First-principles data

Q: What does r²SCAN give for KBi<sub>2</sub>Te<sub>3</sub> [P-3m1]?
A: The formation energy is -0.47 eV/atom.

Q: What does r²SCAN give for Ag<sub>3</sub>F [R-3m] (no spin)?
A: The formation energy is -0.63 eV/atom.